bare InP(110), surface In atom (bonded to 3 P, and to N of the adsorbate; 0.1 Å below the adsorbate-free surface's top heavy atom; one of 2 alike) beside the adsorbed product of the step Hf(NMe2)4 → Hf(NMe2)3* + NMe2*, coverage 0.68 per nm²
functional: r2SCAN+rVV10
remark: the product may have lower forms
shortest In-P bond distance: 2.54 Å
max. In-P bond distance: 2.66 Å
surface–adsorbate In–N bond length: 2.09 Å